Calculated properties

(001)-oriented NiCu<sub>4</sub>Zn surface (C2) / RPBE / non-dissociative H<sub>2</sub> adsorption energy with the RPBE functional -0.14 eV
MnGeO4 (Cmmm) / DFT-r2SCAN / modulus of rigidity (G) 139 GPa / elastic modulus 352 GPa
InSbS4 (P2/m), neutral S vacancy / r2SCAN+rVV10 / net moment change per monovacancy (ΔM<sub>vac</sub>) 0.00 μB
AcNiIrInGa (P4/nmm) / DFT-r2SCAN / modulus of rigidity (G) 43 GPa / elastic modulus 114 GPa